Calculated properties

Crystal, System, Theory, Remark, Interlayer sliding energy measured from the AcBbA BcCaB registry [meV per unit cell], van der Waals gap (distance between facing atomic planes) [Å]
bilayer of α-In2Se3-type In2S3 (fourfold side down) on α-In2Se3-type In2S3 (fourfold side up) in AcBbA AbBcA stacking, "at +4% biaxial strain, sites lettered from the bottom, anions in capitals", DFT (LDA), not checked against measurements, 106.86, 3.720